{"compound": "Au1 Cr1 Ge1 Se3", "space_group": "Cmcm", "method": "r2SCAN and PBEsol+U", "strongest infrared line [cm-1]": 228, "strongest infrared line's intensity [km/mol]": 268, "total infrared intensity [km/mol]": 1532, "highest polar longitudinal frequency [cm-1]": 275}
{"compound": "BiMg2O2(PO4)", "space_group": "Cmcm", "method": "DFT (r2SCAN)", "strongest infrared line [cm-1]": 322, "strongest infrared line's intensity [km/mol]": 1020, "total infrared intensity [km/mol]": 6626, "highest polar longitudinal frequency [cm-1]": 1158}
{"compound": "Mg2 Mo3 O8", "space_group": "P6₃mc", "method": "r2SCAN+U", "strongest infrared line [cm-1]": 443, "strongest infrared line's intensity [km/mol]": 1727, "total infrared intensity [km/mol]": 9630, "highest polar longitudinal frequency [cm-1]": 855}
{"compound": "cesium tetrachloroaurate(III)", "space_group": "C2/c", "method": "r2SCAN+rVV10 and r2SCAN", "strongest infrared line [cm-1]": 349, "strongest infrared line's intensity [km/mol]": 122, "total infrared intensity [km/mol]": 328, "highest polar longitudinal frequency [cm-1]": 362}
{"compound": "ScGaTe3", "space_group": "Pnma", "method": "r2SCAN+rVV10 and r2SCAN", "strongest infrared line [cm-1]": 181, "strongest infrared line's intensity [km/mol]": 588, "total infrared intensity [km/mol]": 1374, "highest polar longitudinal frequency [cm-1]": 266}
{"compound": "titanium oxybromide", "space_group": "Pmmn", "method": "r2SCAN+U+rVV10 and HSE06", "strongest infrared line [cm-1]": 411, "strongest infrared line's intensity [km/mol]": 1776, "total infrared intensity [km/mol]": 2588, "highest polar longitudinal frequency [cm-1]": 746}
{"compound": "Ag1 B1 O4 Zn2", "space_group": "I4̄2m", "method": "DFT (r2SCAN)", "strongest infrared line [cm-1]": 869, "strongest infrared line's intensity [km/mol]": 2425, "total infrared intensity [km/mol]": 5474, "highest polar longitudinal frequency [cm-1]": 972}
{"compound": "NH4V(NH3)O(PO4)", "space_group": "P21", "method": "r2SCAN+U+rVV10 and HSE06", "strongest infrared line [cm-1]": 3181, "strongest infrared line's intensity [km/mol]": 1349, "total infrared intensity [km/mol]": 12398, "highest polar longitudinal frequency [cm-1]": 3502}
{"compound": "perovskite scandium chromite", "method": "r2SCAN+U and HSE06", "strongest infrared line [cm-1]": 466, "strongest infrared line's intensity [km/mol]": 713, "total infrared intensity [km/mol]": 4951, "highest polar longitudinal frequency [cm-1]": 798}
{"compound": "O6 Sc1 Sn1 Ta1", "space_group": "P4₂nm", "method": "DFT (r2SCAN)", "strongest infrared line [cm-1]": 342, "strongest infrared line's intensity [km/mol]": 3591, "total infrared intensity [km/mol]": 11412, "highest polar longitudinal frequency [cm-1]": 801}
{"compound": "6H-zinc(II) selenide", "measured": "ZnSe (F-43m): zone-centre LO phonon 31.7 meV", "method": "DFT (r2SCAN)", "strongest infrared line [cm-1]": 205, "strongest infrared line's intensity [km/mol]": 215, "total infrared intensity [km/mol]": 342, "highest polar longitudinal frequency [cm-1]": 249}
{"compound": "Lu15 O24 Sc1", "space_group": "C2", "method": "DFT (r2SCAN)", "strongest infrared line [cm-1]": 285, "strongest infrared line's intensity [km/mol]": 4073, "total infrared intensity [km/mol]": 30204, "highest polar longitudinal frequency [cm-1]": 631}
{"compound": "zinc selenite", "space_group": "Pbca", "method": "DFT (r2SCAN)", "strongest infrared line [cm-1]": 717, "strongest infrared line's intensity [km/mol]": 337, "total infrared intensity [km/mol]": 2593, "highest polar longitudinal frequency [cm-1]": 863}
{"compound": "Sc1 Si1 Te3", "space_group": "P3̄1m", "method": "r2SCAN+rVV10 and r2SCAN", "strongest infrared line [cm-1]": 183, "strongest infrared line's intensity [km/mol]": 853, "total infrared intensity [km/mol]": 1391, "highest polar longitudinal frequency [cm-1]": 369}
{"compound": "B2 cesium chloride", "measured": "zone-centre LO phonon 160 cm⁻¹ (CsCl type)", "method": "r2SCAN+rVV10 and r2SCAN", "strongest infrared line [cm-1]": 107, "strongest infrared line's intensity [km/mol]": 181, "total infrared intensity [km/mol]": 181, "highest polar longitudinal frequency [cm-1]": 166}
{"compound": "B2AsP", "space_group": "P-4m2", "method": "DFT (r2SCAN)", "strongest infrared line [cm-1]": 761, "strongest infrared line's intensity [km/mol]": 81.8, "total infrared intensity [km/mol]": 126, "highest polar longitudinal frequency [cm-1]": 766}
{"compound": "Sr2Bi2O2Te3", "space_group": "C2/m", "method": "r2SCAN+rVV10 and r2SCAN", "strongest infrared line [cm-1]": 468, "strongest infrared line's intensity [km/mol]": 1845, "total infrared intensity [km/mol]": 5561, "highest polar longitudinal frequency [cm-1]": 533}
{"compound": "Cr2 F12 Zn1", "space_group": "P1̄", "method": "r2SCAN+U+rVV10 and HSE06", "strongest infrared line [cm-1]": 713, "strongest infrared line's intensity [km/mol]": 1071, "total infrared intensity [km/mol]": 5707, "highest polar longitudinal frequency [cm-1]": 807}
{"compound": "cubic lutetium pyrogermanate", "method": "DFT (r2SCAN)", "strongest infrared line [cm-1]": 403, "strongest infrared line's intensity [km/mol]": 5239, "total infrared intensity [km/mol]": 8756, "highest polar longitudinal frequency [cm-1]": 718}
{"compound": "chromium tantalate", "space_group": "I4₁md", "method": "r2SCAN+U and HSE06", "strongest infrared line [cm-1]": 530, "strongest infrared line's intensity [km/mol]": 1558, "total infrared intensity [km/mol]": 7833, "highest polar longitudinal frequency [cm-1]": 817}
{"compound": "spinel zinc thiochromite", "space_group": "Fd3̄m", "method": "PBEsol+U", "strongest infrared line [cm-1]": 347, "strongest infrared line's intensity [km/mol]": 960, "total infrared intensity [km/mol]": 1481, "highest polar longitudinal frequency [cm-1]": 391}
{"compound": "monoclinic Rb₂KInF₆", "method": "DFT (r2SCAN)", "strongest infrared line [cm-1]": 444, "strongest infrared line's intensity [km/mol]": 233, "total infrared intensity [km/mol]": 1572, "highest polar longitudinal frequency [cm-1]": 489}
{"compound": "Ca(AsF6)F", "space_group": "P-1", "method": "DFT (r2SCAN)", "strongest infrared line [cm-1]": 655, "strongest infrared line's intensity [km/mol]": 370, "total infrared intensity [km/mol]": 2162, "highest polar longitudinal frequency [cm-1]": 784}
{"compound": "As3 P1 Ru2", "space_group": "Pm", "method": "DFT (r2SCAN)", "strongest infrared line [cm-1]": 262, "strongest infrared line's intensity [km/mol]": 911, "total infrared intensity [km/mol]": 4083, "highest polar longitudinal frequency [cm-1]": 427}